[harmonic transition-state theory on rev-vdW-DF2] Ti(CH3)* dissociation to Ti(CH2)* + H* on the TiN(100) surface exposing both N and Ti (remark: this method missed its lab check on barriers; the program warned about an electronic state; the barrier may be too low, as DFT didn't follow the whole path): lg(k_fwd/s⁻¹) at 200 °C = 5.7, lg(k_fwd/s⁻¹) at 300 °C = 7.1, lg(k_fwd/s⁻¹) at 400 °C = 8.1, log10 of the backward rate constant in site⁻¹ s⁻¹ at 300 °C and unit coverages = 13.1